Simulation summary

A Cl atom (bonded to 3 Ru of the surface) of reacted SiH2Cl2 (split into ClHSi (on O and Ru), H (on Ru) and Cl (on Ru)) on (0001) face of ruthenium with 25% of its hcp hollows filled by oxygen in a 2×2 superstructure (surface coverage 0.99 nm⁻²) was studied in PBEsol ΔSCF on r2SCAN+rVV10 geometries (remark: not checked against measurements; other products may be lower), where its Cl 2p3/2 binding energy shift relative to Cl bonded to Si in gas-phase SiH2Cl2 (work function of the adsorbate-free surface added) equals -2.47 eV.
Within PBEsol ΔSCF on r2SCAN+rVV10 geometries, a Cl atom (bonded to Al; accepting an H bond from O; one of 3 alike) of intact adsorbed AlCl3 on amorphous SiO2 with 4.1 OH per nm² (coverage 0.69 per nm²) (remark: not checked against measurements; one small patch, and a learned potential made the glass; the surface is metastable, as it has a lower form) is found to have a Cl 2p3/2 binding energy shift relative to Cl bonded to Al in gas-phase AlCl3 of -1.31 eV.
A Cl atom (in Cl2HSi; bonded to Si; one of 2 alike) of reacted SiHCl3 (split into Cl2H2OSi (with OH from the slab, with no bond to the surface) and Cl (on Al)) on amorphous Al2O3 with 7.2 OH groups/nm² (surface coverage 0.90 nm⁻²) was studied in r2SCAN ΔSCF on r2SCAN+rVV10 geometries (remark: not checked against measurements; one small patch, and a learned potential made the glass; the surface is metastable, as it has a lower form; other products may be lower), where its Cl 2p3/2 binding energy shift relative to Cl bonded to Si in gas-phase SiHCl3 equals -1.41 eV, its initial-state contribution to the chlorine 2p3/2 chemical shift from chlorine bonded to silicon in SiHCl3 vapour equals -0.64 eV and its Cl 2p3/2 core-level shift minus its initial-state part, relative to Cl bonded to Si in gas-phase SiHCl3 equals -0.77 eV.